Q: What does r²SCAN give for a neutral silicon vacancy (V(Si)) in TiMg₂SiN₄ (Pmn2₁) (32-atom supercell)?
A: The mean outward shift of the defect site's first shell of neighbours is 0.318 Å and the largest shift of a host atom is 0.374 Å.